- cubic Sc2O3, applied [001]–[110] shear of +1.12%: GGA-PBE average nearest-neighbor distance 2.098 Å, minimum first-shell distance around Sc 2.087 Å, first-shell Sc bond distance (max.) 2.181 Å
- Sn3ZnO4, 2D sheet, biaxial in-plane strain ε = +1.5%: GGA-PBEsol average nearest-neighbor distance 2.096 Å, thickness d from the bottommost to the topmost atom 2.350 Å, minimum first-shell distance around Sn 2.205 Å, first-shell Sn bond distance (max.) 2.286 Å